Relaxed structures from a DFT study of interstitial Na at the Lomer edge dislocation in Ge (Fd-3m)

They can include metastable forms and reference structures, such as a clean host or a free molecule. Learned potentials proposed many of the starting structures, and made any amorphous part.

The defect in the dipole's cell (Ge560Na, charge +1), relaxed in r2SCAN:
561
Lattice="19.962 -20.1924 -2.0262 19.9653 20.1924 1.9898 0 0 16.0607" pbc="T T T"
Ge 20.05 -18.035 -0.017
Ge 22.154 -16.592 -0.021
Ge 18.175 -16.545 -0.016
Ge 20.484 -12.273 -0.019
Ge 24.494 -12.277 -0.023
Ge 16.583 -12.212 -0.014
Ge 12.656 -12.087 -0.012
Ge 26.566 -10.859 -0.025
Ge 10.643 -10.763 -0.01
Ge 14.659 -10.764 -0.014
Ge 18.555 -10.794 -0.016
Ge 22.494 -10.824 -0.021
Ge 8.647 -6.774 -0.008
Ge 12.639 -6.773 -0.012
Ge 16.511 -6.61 -0.014
Ge 20.379 -6.494 -0.019
Ge 24.4 -6.463 -0.021
Ge 32.697 -6.324 -0.022
Ge 10.642 -5.475 -0.01
Ge 6.785 -5.266 -0.008
Ge 14.501 -5.265 -0.012
Ge 18.343 -5.056 -0.017
Ge 22.315 -5.032 -0.016
Ge 26.352 -4.951 0.005
Ge 34.842 -4.958 -0.025
Ge 30.677 -4.772 0.013
Ge 9.397 -1.313 -0.009
Ge 11.887 -1.312 -0.01
Ge 5.639 -0.823 -0.004
Ge 15.643 -0.82 -0.015
Ge 1.612 -0.746 -0.001
Ge 19.671 -0.742 -0.015
Ge 23.699 -0.667 0.001
Ge 37.505 -0.689 -0.033
Ge 27.8 -0.515 0.002
Ge 33.414 -0.53 -0.011
Ge 28.565 -6.39 0.082
Ge 19.688 -19.443 1.99
Ge 22.331 -15.159 1.987
Ge 18.354 -15.13 1.991
Ge 20.392 -13.699 1.989
Ge 24.422 -13.743 1.984
Ge 16.516 -13.582 1.994
Ge 10.644 -9.428 1.998
Ge 14.659 -9.425 1.994
Ge 18.553 -9.4 1.992
Ge 22.489 -9.374 1.987
Ge 26.548 -9.367 1.99
Ge 30.631 -9.357 1.988
Ge 8.631 -8.104 2
Ge 12.654 -8.103 1.996
Ge 16.582 -7.98 1.994
Ge 20.48 -7.921 1.99
Ge 24.489 -7.924 1.991
Ge 10.643 -4.175 1.998
Ge 6.871 -3.906 2
Ge 14.416 -3.905 1.996
Ge 18.162 -3.639 1.991
Ge 22.14 -3.597 1.99
Ge 26.253 -3.479 1.999
Ge 34.965 -3.492 1.98
Ge 30.624 -3.219 1.997
Ge 8.871 -2.599 1.998
Ge 12.414 -2.6 1.998
Ge 5.195 -2.22 2.003
Ge 16.089 -2.217 1.992
Ge 20.035 -2.151 1.991
Ge 24.05 -2.103 1.994
Ge 37.16 -2.108 1.974
Ge 28.231 -1.962 1.984
Ge 32.999 -1.963 1.983
Ge 8.275 1.969 2.001
Ge 13.012 1.97 1.995
Ge 4.107 2.111 2.006
Ge 17.18 2.115 1.991
Ge 21.196 2.167 1.993
Ge 25.145 2.235 1.993
Ge 36.068 2.23 1.979
Ge 28.836 2.611 1.985
Ge 32.381 2.603 1.981
Ge 10.643 3.237 1.998
Ge 6.303 3.493 2.001
Ge 14.982 3.495 1.995
Ge 19.092 3.607 1.992
Ge 23.073 3.652 1.99
Ge 26.831 3.911 1.983
Ge 34.384 3.908 1.978
Ge 30.611 4.181 1.982
Ge 8.62 7.82 2
Ge 12.677 7.821 1.998
Ge 16.757 7.92 1.994
Ge 20.768 7.923 1.989
Ge 24.668 7.983 1.984
Ge 28.597 8.105 1.982
Ge 10.648 9.324 1.999
Ge 14.688 9.341 1.996
Ge 18.757 9.371 1.992
Ge 22.696 9.402 1.986
Ge 26.593 9.427 1.983
Ge 24.741 13.582 1.984
Ge 16.847 13.735 1.995
Ge 20.87 13.699 1.989
Ge 22.906 15.134 1.987
Ge 18.932 15.16 1.991
Ge 28.582 -7.889 2.061
Ge 20.048 -18.036 3.997
Ge 22.152 -16.594 3.994
Ge 18.173 -16.548 3.997
Ge 20.484 -12.273 3.997
Ge 24.492 -12.28 3.994
Ge 16.583 -12.211 4.001
Ge 12.657 -12.085 4.003
Ge 26.562 -10.863 3.998
Ge 10.643 -10.762 4.005
Ge 14.66 -10.763 4.002
Ge 18.555 -10.794 4
Ge 22.493 -10.825 3.995
Ge 8.647 -6.774 4.007
Ge 12.639 -6.773 4.003
Ge 16.514 -6.609 4.001
Ge 20.386 -6.492 3.996
Ge 24.418 -6.452 3.994
Ge 28.557 -6.298 4.006
Ge 32.668 -6.307 3.989
Ge 10.642 -5.475 4.005
Ge 6.784 -5.266 4.008
Ge 14.503 -5.266 4.003
Ge 18.348 -5.057 3.998
Ge 22.325 -5.034 3.996
Ge 26.389 -4.956 3.995
Ge 34.826 -4.957 3.986
Ge 30.616 -4.772 3.992
Ge 9.398 -1.313 4.006
Ge 11.889 -1.312 4.005
Ge 5.638 -0.823 4.011
Ge 15.647 -0.821 4
Ge 1.609 -0.746 4.013
Ge 19.677 -0.743 3.999
Ge 23.716 -0.684 3.999
Ge 37.499 -0.69 3.981
Ge 27.825 -0.547 3.993
Ge 33.398 -0.545 3.988
Ge 7.865 0.553 4.009
Ge 13.42 0.555 4.002
Ge 3.763 0.693 4.013
Ge 17.521 0.697 3.998
Ge 21.559 0.754 3.996
Ge 25.594 0.829 3.994
Ge 35.626 0.829 3.983
Ge 29.362 1.316 3.987
Ge 31.855 1.314 3.987
Ge 10.646 4.772 4.006
Ge 6.434 4.955 4.009
Ge 14.856 4.956 4.003
Ge 18.918 5.039 3.999
Ge 22.897 5.066 3.997
Ge 26.746 5.271 3.991
Ge 34.469 5.268 3.985
Ge 30.611 5.48 3.989
Ge 8.593 6.302 4.008
Ge 12.697 6.303 4.005
Ge 16.826 6.454 4.002
Ge 20.858 6.498 3.998
Ge 24.735 6.614 3.992
Ge 28.612 6.775 3.99
Ge 32.607 6.777 3.986
Ge 14.696 10.841 4.006
Ge 18.762 10.822 4
Ge 22.698 10.795 3.993
Ge 26.594 10.766 3.991
Ge 24.67 12.213 3.992
Ge 16.761 12.271 4.003
Ge 20.77 12.273 3.996
Ge 12.685 12.358 4.015
Ge 19.11 16.593 3.999
Ge 23.089 16.551 3.995
Ge 21.213 18.038 3.996
Ge 19.688 -19.443 6.004
Ge 22.329 -15.162 6.002
Ge 18.354 -15.131 6.004
Ge 20.391 -13.7 6.003
Ge 24.419 -13.748 5.998
Ge 16.515 -13.582 6.009
Ge 10.644 -9.427 6.013
Ge 14.659 -9.425 6.009
Ge 18.554 -9.4 6.007
Ge 22.492 -9.371 6.001
Ge 26.564 -9.348 5.997
Ge 30.613 -9.339 5.994
Ge 8.631 -8.103 6.015
Ge 12.655 -8.103 6.011
Ge 16.583 -7.979 6.009
Ge 20.482 -7.92 6.004
Ge 24.494 -7.923 5.999
Ge 28.581 -7.834 5.995
Ge 10.643 -4.174 6.013
Ge 6.871 -3.906 6.015
Ge 14.417 -3.905 6.011
Ge 18.165 -3.639 6.005
Ge 22.146 -3.597 6.001
Ge 26.263 -3.488 5.997
Ge 34.958 -3.492 5.991
Ge 30.613 -3.23 5.994
Ge 8.871 -2.599 6.013
Ge 12.415 -2.6 6.013
Ge 5.194 -2.22 6.018
Ge 16.091 -2.218 6.007
Ge 20.04 -2.152 6.005
Ge 24.06 -2.107 6.002
Ge 37.155 -2.109 5.987
Ge 28.235 -1.966 5.998
Ge 32.988 -1.966 5.991
Ge 8.274 1.968 6.016
Ge 13.014 1.97 6.009
Ge 4.106 2.111 6.02
Ge 17.182 2.114 6.005
Ge 21.201 2.162 6.002
Ge 25.153 2.226 6
Ge 36.065 2.226 5.989
Ge 28.836 2.604 5.995
Ge 32.381 2.602 5.994
Ge 10.643 3.236 6.013
Ge 6.303 3.492 6.016
Ge 14.984 3.493 6.009
Ge 19.095 3.604 6.005
Ge 23.078 3.647 6.002
Ge 26.833 3.908 5.997
Ge 34.383 3.907 5.993
Ge 30.609 4.176 5.995
Ge 8.62 7.819 6.016
Ge 12.678 7.818 6.015
Ge 16.758 7.919 6.01
Ge 20.767 7.924 6.004
Ge 24.668 7.984 5.999
Ge 28.597 8.106 5.997
Ge 10.651 9.32 6.022
Ge 14.688 9.339 6.013
Ge 18.757 9.371 6.008
Ge 22.696 9.402 6.001
Ge 26.593 9.428 5.999
Ge 24.739 13.583 5.999
Ge 16.837 13.739 6.01
Ge 20.866 13.7 6.005
Ge 22.903 15.134 6.002
Ge 18.926 15.159 6.006
Ge 20.049 -18.035 8.011
Ge 22.153 -16.593 8.009
Ge 18.175 -16.546 8.011
Ge 20.483 -12.273 8.011
Ge 24.491 -12.28 8.003
Ge 16.582 -12.212 8.016
Ge 12.656 -12.087 8.018
Ge 26.561 -10.863 7.996
Ge 10.643 -10.763 8.02
Ge 14.659 -10.764 8.017
Ge 18.555 -10.794 8.014
Ge 22.493 -10.825 8.006
Ge 8.647 -6.774 8.022
Ge 12.64 -6.773 8.018
Ge 16.514 -6.609 8.016
Ge 20.386 -6.492 8.01
Ge 24.418 -6.452 8.003
Ge 28.557 -6.298 7.984
Ge 32.668 -6.307 7.997
Ge 10.642 -5.475 8.021
Ge 6.784 -5.266 8.022
Ge 14.503 -5.265 8.018
Ge 18.348 -5.056 8.013
Ge 22.325 -5.034 8.008
Ge 26.389 -4.956 8
Ge 34.826 -4.957 7.997
Ge 30.617 -4.772 7.996
Ge 9.398 -1.313 8.021
Ge 11.889 -1.312 8.02
Ge 5.638 -0.823 8.026
Ge 15.647 -0.821 8.014
Ge 1.609 -0.746 8.028
Ge 19.678 -0.743 8.011
Ge 23.716 -0.684 8.005
Ge 37.499 -0.69 7.993
Ge 27.825 -0.547 8.003
Ge 33.398 -0.545 7.994
Ge 7.865 0.553 8.024
Ge 13.42 0.555 8.017
Ge 3.763 0.693 8.028
Ge 17.522 0.696 8.013
Ge 21.559 0.754 8.008
Ge 25.594 0.829 8.007
Ge 35.626 0.829 7.995
Ge 29.362 1.316 8.002
Ge 31.855 1.314 8.002
Ge 10.646 4.77 8.021
Ge 6.434 4.953 8.024
Ge 14.858 4.954 8.017
Ge 18.919 5.038 8.011
Ge 22.897 5.066 8.007
Ge 26.746 5.271 8.003
Ge 34.469 5.268 8
Ge 30.611 5.48 8
Ge 8.593 6.3 8.022
Ge 12.699 6.299 8.019
Ge 16.828 6.452 8.016
Ge 20.858 6.497 8.011
Ge 24.735 6.614 8.005
Ge 28.612 6.775 8.004
Ge 32.607 6.777 7.999
Ge 14.691 10.846 8.018
Ge 18.76 10.823 8.014
Ge 22.698 10.795 8.008
Ge 26.594 10.767 8.006
Ge 24.67 12.213 8.007
Ge 16.758 12.272 8.016
Ge 20.769 12.274 8.011
Ge 12.676 12.363 8.019
Ge 19.107 16.593 8.013
Ge 23.087 16.551 8.01
Ge 21.211 18.038 8.01
Ge 28.582 -7.889 9.93
Ge 19.692 -19.442 10.02
Ge 22.331 -15.159 10.017
Ge 18.354 -15.131 10.02
Ge 20.392 -13.699 10.018
Ge 24.422 -13.743 10.013
Ge 16.516 -13.582 10.024
Ge 10.644 -9.428 10.028
Ge 14.658 -9.425 10.024
Ge 18.553 -9.401 10.022
Ge 22.49 -9.374 10.014
Ge 26.548 -9.367 10.004
Ge 30.631 -9.357 10.001
Ge 8.631 -8.104 10.03
Ge 12.654 -8.103 10.026
Ge 16.582 -7.98 10.023
Ge 20.48 -7.921 10.017
Ge 24.489 -7.924 10.007
Ge 10.643 -4.174 10.028
Ge 6.871 -3.906 10.03
Ge 14.415 -3.905 10.026
Ge 18.162 -3.639 10.019
Ge 22.14 -3.597 10.013
Ge 26.253 -3.478 9.996
Ge 34.966 -3.492 10.002
Ge 30.625 -3.219 9.991
Ge 8.871 -2.599 10.028
Ge 12.414 -2.6 10.028
Ge 5.195 -2.22 10.033
Ge 16.089 -2.217 10.022
Ge 20.035 -2.15 10.019
Ge 24.05 -2.103 10.01
Ge 37.16 -2.108 10.001
Ge 28.231 -1.962 10.011
Ge 32.999 -1.963 9.999
Ge 8.275 1.968 10.031
Ge 13.013 1.97 10.024
Ge 4.106 2.111 10.035
Ge 17.18 2.114 10.02
Ge 21.197 2.167 10.012
Ge 25.146 2.235 10.007
Ge 36.068 2.23 9.999
Ge 28.836 2.612 10.005
Ge 32.381 2.603 10.008
Ge 10.643 3.236 10.028
Ge 6.303 3.492 10.031
Ge 14.983 3.494 10.025
Ge 19.092 3.606 10.019
Ge 23.073 3.652 10.014
Ge 26.831 3.911 10.01
Ge 34.383 3.907 10.007
Ge 30.611 4.181 10.007
Ge 8.62 7.82 10.028
Ge 12.679 7.818 10.024
Ge 16.758 7.919 10.022
Ge 20.768 7.923 10.018
Ge 24.668 7.983 10.013
Ge 28.597 8.105 10.011
Ge 10.651 9.32 10.02
Ge 14.688 9.339 10.023
Ge 18.757 9.371 10.021
Ge 22.696 9.402 10.015
Ge 26.593 9.427 10.013
Ge 24.739 13.583 10.014
Ge 16.837 13.739 10.023
Ge 20.866 13.7 10.019
Ge 22.903 15.134 10.017
Ge 18.926 15.159 10.02
Ge 28.564 -6.389 11.908
Ge 20.05 -18.035 12.028
Ge 22.154 -16.592 12.024
Ge 18.175 -16.546 12.028
Ge 20.484 -12.273 12.026
Ge 24.494 -12.277 12.021
Ge 16.583 -12.212 12.031
Ge 12.656 -12.087 12.033
Ge 26.566 -10.859 12.019
Ge 10.643 -10.763 12.035
Ge 14.659 -10.764 12.032
Ge 18.555 -10.794 12.029
Ge 22.494 -10.824 12.022
Ge 8.647 -6.775 12.037
Ge 12.638 -6.773 12.034
Ge 16.511 -6.61 12.031
Ge 20.379 -6.494 12.025
Ge 24.399 -6.463 12.018
Ge 32.697 -6.324 12.008
Ge 10.642 -5.475 12.035
Ge 6.785 -5.266 12.037
Ge 14.501 -5.266 12.033
Ge 18.343 -5.056 12.028
Ge 22.315 -5.032 12.02
Ge 26.351 -4.951 11.99
Ge 34.842 -4.958 12.007
Ge 30.676 -4.772 11.975
Ge 9.397 -1.313 12.036
Ge 11.887 -1.312 12.035
Ge 5.639 -0.823 12.041
Ge 15.644 -0.82 12.029
Ge 1.612 -0.746 12.043
Ge 19.671 -0.741 12.025
Ge 23.699 -0.667 12.003
Ge 37.505 -0.689 12.007
Ge 27.801 -0.515 11.994
Ge 33.414 -0.53 11.993
Ge 7.865 0.554 12.039
Ge 13.418 0.556 12.032
Ge 3.765 0.694 12.043
Ge 17.517 0.698 12.028
Ge 21.546 0.763 12.02
Ge 25.576 0.847 12.017
Ge 35.637 0.837 12.007
Ge 29.36 1.326 12.013
Ge 31.855 1.316 12.017
Ge 10.646 4.772 12.036
Ge 6.434 4.955 12.039
Ge 14.856 4.956 12.032
Ge 18.918 5.039 12.027
Ge 22.896 5.066 12.023
Ge 26.746 5.271 12.019
Ge 34.47 5.268 12.015
Ge 30.61 5.479 12.017
Ge 8.593 6.302 12.036
Ge 12.697 6.303 12.033
Ge 16.826 6.454 12.031
Ge 20.857 6.498 12.026
Ge 24.734 6.614 12.021
Ge 28.611 6.775 12.019
Ge 32.606 6.776 12.015
Ge 14.696 10.841 12.03
Ge 18.762 10.821 12.029
Ge 22.699 10.795 12.023
Ge 26.594 10.766 12.021
Ge 24.67 12.213 12.021
Ge 16.761 12.27 12.029
Ge 20.77 12.273 12.026
Ge 12.685 12.358 12.024
Ge 19.111 16.593 12.028
Ge 23.089 16.551 12.025
Ge 21.213 18.038 12.025
Ge 19.692 -19.442 14.036
Ge 22.332 -15.159 14.033
Ge 18.354 -15.13 14.036
Ge 20.393 -13.699 14.034
Ge 24.422 -13.743 14.029
Ge 16.516 -13.582 14.039
Ge 10.644 -9.428 14.043
Ge 14.658 -9.426 14.04
Ge 18.553 -9.4 14.037
Ge 22.49 -9.373 14.031
Ge 26.559 -9.355 14.027
Ge 30.622 -9.348 14.025
Ge 8.632 -8.104 14.045
Ge 12.654 -8.103 14.041
Ge 16.582 -7.98 14.039
Ge 20.48 -7.92 14.034
Ge 24.492 -7.925 14.029
Ge 28.585 -7.858 14.026
Na 28.532 -4.719 14.026
Ge 10.642 -4.175 14.043
Ge 6.872 -3.906 14.045
Ge 14.412 -3.906 14.041
Ge 18.152 -3.64 14.035
Ge 22.109 -3.608 14.032
Ge 35.001 -3.508 14.022
Ge 26.132 -3.418 14.028
Ge 30.771 -3.159 14.025
Ge 8.871 -2.599 14.044
Ge 12.412 -2.6 14.043
Ge 5.197 -2.219 14.049
Ge 16.083 -2.216 14.038
Ge 20.02 -2.147 14.035
Ge 23.966 -2.058 14.032
Ge 37.176 -2.105 14.017
Ge 28.175 -1.866 14.029
Ge 33.091 -1.925 14.021
Ge 8.275 1.969 14.047
Ge 13.012 1.97 14.04
Ge 17.179 2.115 14.036
Ge 21.197 2.166 14.033
Ge 25.145 2.236 14.03
Ge 36.067 2.229 14.02
Ge 28.834 2.608 14.025
Ge 32.381 2.602 14.025
Ge 10.643 3.237 14.043
Ge 6.303 3.493 14.047
Ge 14.982 3.495 14.04
Ge 19.092 3.607 14.036
Ge 23.072 3.653 14.033
Ge 26.831 3.912 14.027
Ge 34.383 3.908 14.023
Ge 30.609 4.178 14.025
Ge 8.62 7.82 14.044
Ge 12.677 7.821 14.041
Ge 16.757 7.92 14.038
Ge 20.768 7.923 14.034
Ge 24.668 7.983 14.029
Ge 28.597 8.105 14.027
Ge 10.648 9.324 14.043
Ge 14.688 9.341 14.04
Ge 18.757 9.371 14.037
Ge 22.696 9.402 14.031
Ge 26.593 9.427 14.029
Ge 24.741 13.582 14.029
Ge 16.847 13.735 14.037
Ge 20.87 13.699 14.034
Ge 22.906 15.134 14.032
Ge 18.932 15.159 14.035
Ge 4.107 2.111 14.051
Ge 13.418 0.556 16.048
Ge 17.517 0.698 16.044
Ge 21.545 0.764 16.045
Ge 25.576 0.848 16.044
Ge 35.637 0.837 16.032
Ge 29.36 1.326 16.037
Ge 31.855 1.316 16.032
Ge 14.855 4.957 16.048
Ge 18.918 5.039 16.044
Ge 22.896 5.066 16.041
Ge 26.746 5.271 16.036
Ge 34.47 5.268 16.031
Ge 30.61 5.479 16.033
Ge 12.697 6.304 16.05
Ge 16.826 6.454 16.047
Ge 20.857 6.498 16.043
Ge 24.734 6.614 16.037
Ge 28.611 6.775 16.035
Ge 32.606 6.776 16.031
Ge 14.696 10.844 16.048
Ge 18.763 10.821 16.045
Ge 22.699 10.794 16.038
Ge 26.594 10.766 16.036
Ge 24.671 12.213 16.037
Ge 16.762 12.271 16.046
Ge 20.771 12.273 16.041
Ge 12.683 12.36 16.05
Ge 19.121 16.591 16.044
Ge 23.093 16.55 16.041
Ge 21.219 18.039 16.041
Ge 7.865 0.554 16.055
Ge 3.765 0.694 16.059
Ge 10.646 4.772 16.051
Ge 6.434 4.955 16.055
Ge 8.593 6.303 16.052
